{"compound": "Ta", "space_group": "Im-3m", "system": "randomly placed I atoms on Ta sites, 3.0 per 100 lattice sites", "method": "PBEsol", "density [g/cm³]": 16.9, "volume change from the perfect crystal with as many sites (uncertain by 0.5 points or more) [%]": 0.8}
{"compound": "o-HfO2 (Pca2_1) anion-doped with S on 1.56% of the anion sublattice", "system": "σ = 0, Hf32O63S supercell", "method": "r2SCAN+rVV10", "density [g/cm³]": 10.497, "effective polar phonon frequency [cm-1]": 306}
{"compound": "solid Pr(diglyme)(hfac)3", "system": "crystalline molecular solid, P21/c, 4 formula units per primitive unit cell, crystallographic disorder removed in the model", "method": "rev-vdW-DF2", "density [g/cm³]": 1.973, "lattice constant along the unique axis [Å]": 15.430}
{"compound": "GaN (wurtzite), Mg content 16.7% and Hf content 16.7% of cation sites", "system": "(0001)-oriented film at 0% biaxial strain, single Ga32Mg8Hf8N48 special quasirandom structure", "method": "r2SCAN+rVV10", "density [g/cm³]": 6.460, "effective polar phonon frequency (perpendicular to c) [cm-1]": 532, "effective polar phonon frequency (along c) [cm-1]": 472}
{"compound": "ZrO2:La,Sc (P21/c monoclinic), La on 6.25% and Sc on 6.25% of cation sites, compensating vacancies on 3.12% of O sites", "system": "fully relaxed, single Zr28La2Sc2O62 SQS", "method": "r2SCAN+rVV10", "density [g/cm³]": 5.727, "effective polar phonon frequency [cm-1]": 328}
{"compound": "Cu (copper)", "space_group": "Fm-3m, no. 225", "system": "Zr randomly substituted for Cu, concentration of 5.8 per 100 host sites", "method": "PBEsol", "density [g/cm³]": 9.06, "volume change from the perfect crystal with as many sites (uncertain by 0.5 points or more) [%]": 6.0}
{"compound": "non-crystalline Ni30Al45C25", "system": "quenched from the melt", "method": "PBEsol", "remark": "some light atoms bonded to each other; not fully relaxed; a learned potential made the glass", "density [g/cm³]": 4.53}
{"compound": "non-crystalline Ti72N18O10", "system": "quenched from the melt", "method": "PBEsol", "remark": "a learned potential made the glass", "density [g/cm³]": 4.82}
{"compound": "vacancy-compensated Mg-doped Pca2₁ HfO2, Mg on 6.25% of cation sites and vacancies on 3.12% of O sites", "system": "(001)-oriented film at -2% biaxial strain, single Hf30Mg2O62 special quasirandom structure", "method": "r2SCAN+rVV10", "density [g/cm³]": 10.319, "effective polar phonon frequency [cm-1]": 311}
{"compound": "polar orthorhombic (Pca21) Hf0.5Zr0.5O2 with Sc on 6.25% of the cation sites and H on 3.12% of the anion sites", "system": "fully relaxed, single Hf15Zr15Sc2O62H2 SQS", "method": "r2SCAN+rVV10", "density [g/cm³]": 7.966, "effective polar phonon frequency [cm-1]": 319}
{"compound": "Al3Sc (scandium trialuminide)", "space_group": "Pm-3m, no. 221", "system": "Ag randomly substituted for Al, 5.8 defects per 100 lattice sites, i.e. 8% of the Al sublattice", "method": "PBEsol", "density [g/cm³]": 3.53, "volume change from the perfect crystal with as many sites (uncertain by 0.5 points or more) [%]": 0.3}